r2SCAN+rVV10 gives γ-GaSe [R3m] (at 600 K) a κ_lat of 7.9 W/m-K, a κ_lat without phonon-isotope scattering of 8.1 W/m-K, a lattice thermal conductivity at a grain size of 100 nm of 4.8 W/m-K, a thermal diffusivity α (lattice only) of 4.8 mm²/s, a ρc_v of 1.66 MJ/(m³ K) and a heat-capacity-weighted phonon–phonon linewidth in per cent of frequency of 1.7.